First-principles data

Formula & Symmetry & Theory & Shear modulus [GPa] & Young's modulus [GPa] & expt. \\
\hline
monoclinic PdPtGe$_{2}$ & P2$_{1}$/m, No. 11 & r²SCAN & 60 & 158 & - \\
Bi2O3 & P-421c & r2SCAN+rVV10 & 34 & 80 & Bi2O3 (β (tetragonal)): Young's modulus = 90 GPa (490 nm film on fused quartz, (021) oriented, nanoindentation) \\
cubic HfZr$_{3}$O & Pm$\bar{3}$m, No. 221 & r²SCAN & 73 & 186 & - \\
tetragonal Tb$_{2}$MgGe$_{2}$ & P4/mbm, No. 127 & r²SCAN & 61 & 145 & - \\
tetragonal LiYPdGe$_{2}$ & I$\bar{4}$m2, No. 119 & r²SCAN & 54 & 136 & - \\
cubic langbeinite Tl$_{2}$Mn$_{2}$(SO$_{4}$)$_{3}$ & - & r2SCAN+U & 27 & 70 & - \\
tetragonal MgBeSn$_{2}$P$_{4}$ & I$\bar{4}$, No. 82 & r²SCAN & 39 & 99 & - \\
orthorhombic HfZr$_{2}$N$_{4}$ & Pnma, No. 62 & r²SCAN & 102 & 262 & - \\
orthorhombic HfZr$_{2}$Cu & Cmcm, No. 63 & r²SCAN & 31 & 85 & - \\
YTh3 & C2/m & r²SCAN & 31 & 77 & - \\
LaCoSb2 & P4/nmm & r²SCAN & 37 & 94 & - \\
Ag2HgSnTe4 & I-4 & r²SCAN & 13 & 36 & - \\
ZnInPS & R3m & r²SCAN & 32 & 84 & - \\
monoclinic Li$_{5}$Cu$_{2}$Fe$_{5}$O$_{12}$ & C2, No. 5 & r2SCAN+U & 77 & 195 & - \\
BaHf(BO3)2 & R-3c & PBEsol & 35 & 94 & - \\
orthorhombic Sn$_{2}$Sb$_{2}$Se$_{5}$ & Pnma, No. 62 & r²SCAN & 10 & 27 & - \\
monoclinic Cu$_{3}$PSe$_{3}$S & Cm, No. 8 & r²SCAN & 32 & 83 & - \\
rhombohedral ordered PbSe$_{0.5}$S$_{0.5}$ & R$\bar{3}$m, No. 166 & r²SCAN & 31 & 77 & - \\
orthorhombic BaMg$_{4}$Ag & Pmma, No. 51 & r²SCAN & 14 & 37 & - \\
triclinic CuNiV$_{4}$O$_{12}$ & P$\bar{1}$, No. 2 & r2SCAN+U & 38 & 93 & - \\
LiSn2Te3 & Immm & r2SCAN+rVV10 & 21 & 53 & - \\
monoclinic Bi$_{3}$AsSe$_{3}$ & P2$_{1}$/m, No. 11 & r²SCAN & 12 & 30 & - \\
Zr3TcPd2 & P4/mmm & r²SCAN & 47 & 129 & - \\
orthorhombic HfGeTe$_{3}$ & Pnma, No. 62 & r2SCAN+D4 & 13 & 32 & - \\
tetragonal MgP$_{2}$ & I4$_{1}$22, No. 98 & r²SCAN & 25 & 63 & - \\
rutile-type VF$_{2}$ & - & r²SCAN & 28 & 77 & - \\
tetragonal Ba$_{4}$ZrNb$_{9}$O$_{18}$ & I4/mmm, No. 139 & r²SCAN & 115 & 286 & - \\
trigonal Li$_{2}$HfP$_{2}$ & P$\bar{3}$m1, No. 164 & r2SCAN+rVV10 & 57 & 135 & - \\
BaAs & P-62m & r²SCAN & 18 & 46 & - \\
orthorhombic Ag$_{2}$CdGeS$_{4}$ & Pna2$_{1}$, No. 33 & r²SCAN & 16 & 43 & - \\
LaCoGe2 & Cmcm & r²SCAN & 54 & 136 & - \\
La6CoSn2 & Amm2 & r²SCAN & 23 & 59 & - \\